Calculated properties

With r2SCAN, we obtain for a-InGaZnO4 (cooled at 3 K/ps) with interstitial H (charge +1, as a hydroxyl whose O is bonded to In at 2.19 Å, In at 2.21 Å, In at 2.25 Å, with the next O 1.49 Å from H) (remark: a learned potential made the glass; this method's wavenumbers just missed their lab check) an O-H stretching vibration wavenumber without anharmonic correction of 2608 cm^-1, an interatomic distance of the O–H bond of 1.021 Å and a Bader atomic charge of H of 0.63 e.